amorphous In-Ga-Zn-O (In:Ga:Zn = 2:3:1), Ga atom (neighbours O at 1.82, 1.86 and 1.87 Å; nearest metal Zn at 2.97 Å; 1.9 Å from the defect) with the most spin in its sphere at an O vacancy holding one H (charge 0; as H on metal; the missing O was bonded to 1 In, 2 Ga and 1 Zn; nearest metals Ga at 1.9 Å, Zn at 2.1 Å, Ga at 2.5 Å, In at 2.7 Å and Ga at 3.3 Å) by LAK on r2SCAN geometries (remark: not checked against measurements; a learned potential made the glass; it may ionize in a larger cell; the isotropic part lacks core polarization; this form is never the stable one in HSE06) => a_iso for ⁶⁹Ga 1563 MHz, smallest-magnitude principal component of the ⁶⁹Ga HFC tensor 1511 MHz, intermediate-magnitude principal value of the ⁶⁹Ga hyperfine tensor 1514 MHz, ⁶⁹Ga hyperfine tensor eigenvalue of greatest magnitude 1665 MHz